Calculated properties

- CH<sub>4</sub> on an a-SiO<sub>2</sub> surface with an OH density of 4.1 nm⁻², 0.69 intact molecules per nm²: r²SCAN+rVV10 (remark: one small patch, and a learned potential made the glass; the surface is metastable, as it has a lower form) shortest nonbonded distance from C of the adsorbed species to H of the substrate surface 2.29 Å, largest Δd(C-H) on adsorption 0.002 Å